Computed values

According to DFT-r2SCAN, orthorhombic barium dititanate (BaTi2O5) (Pnma) has a per-axis rms displacement of Ba atoms from equilibrium at 298 K of 0.088 Å, a per-axis rms displacement of Ti atoms from equilibrium at 298 K of 0.067 Å and a per-axis rms displacement of O atoms from equilibrium at 298 K of 0.088 Å.

According to DFT-r2SCAN, CaTi4(AsO4)6 (R-3) has an average on-site force constant of Ca of 90 N/m, an average on-site force constant of Ti of 364 N/m, an average on-site force constant of As of 773 N/m and an average on-site force constant of O of 277 N/m.

According to r2SCAN+U+rVV10, hexagonal Cs3Mo2Cl9 (P63/mmc) (for T = 300 K) has an intragranular κ_lat along the a axis (grain size 100 nm) of 0.50 W m-1 K-1, a lattice thermal conductivity along the b axis within a single 100 nm grain of 0.50 W m-1 K-1 and a κL ∥ c (within one 100 nm grain) of 0.48 W m-1 K-1.

According to HSE06 + SOC, hole carriers in monoclinic IrSbS4 (C2/m) has a Seebeck coefficient at 300 K and a carrier concentration of 1e+18 cm⁻³ of 613 uV/K, a Seebeck coefficient at 300 K and a carrier concentration of 1e+19 cm⁻³ of 418 uV/K, a Seebeck coefficient at 300 K and a carrier concentration of 1e+20 cm⁻³ of 246 uV/K and a Seebeck coefficient at 300 K and a carrier concentration of 1e+21 cm⁻³ of 125 uV/K.

At the r2SCAN + SOC level, CuPtRhS4 (Imma) (remark: The undoped crystal's own electrons and holes change the coefficient by 10 μV/K or more up to 10¹⁹ per cm³ at 600 K and up to 10²⁰ at 900 K, and the second set's often at heavier doping and lower temperature too. Those values, of which some even have their sign reversed, hang on the gap, and on giving electrons and holes the same relaxation time. r2SCAN usually makes a gap too narrow. HSE06 gives these bands a gap of 1.32 eV) shows an intrinsic carrier concentration at 600 K of 6.8e+17 cm^-3 and an intrinsic carrier concentration at 900 K of 1.1e+19 cm^-3.

According to DFT-r2SCAN, orthorhombic K2Cu(CO3)2 (Fdd2) has an average phonon frequency of the K atoms of 130 cm⁻¹, an average phonon frequency of the Cu atoms of 210 cm⁻¹, an average phonon frequency of the C atoms of 989 cm⁻¹ and an average phonon frequency of the O atoms of 496 cm⁻¹.

According to DFT-r2SCAN, tetragonal CuAuGa2S4 (I-4) (remark: without LO-TO splitting) has a highest optical phonon frequency at Γ of 365 cm⁻¹.

According to DFT-r2SCAN, triclinic LaBN2 (P-1) has a percent expansion of the a axis for 1% volume expansion of 0.34, a relative change in lattice constant b (%) for a volume expansion of 1% of 0.59 and a Δc/c (%) per 1% ΔV/V of 0.23.